We ran r2SCAN on SrMnRhP2 [I-4m2, No. 119] and found that its elastic constant C33 is 92.54 GPa, its elastic constant C44 is 39.13 GPa, its Poisson's ratio (Hill average) is 0.259, its longitudinal speed of sound in a polycrystal is 5.301 km/s, its transverse speed of sound in a polycrystal is 3.023 km/s and its elastic Debye temperature is 383.8 K.
We ran HSEsol on BaSrPdZn [R3m, No. 160] and found that its density of states within about 0.2 eV of the Fermi level is 0.555 states/eV per atom.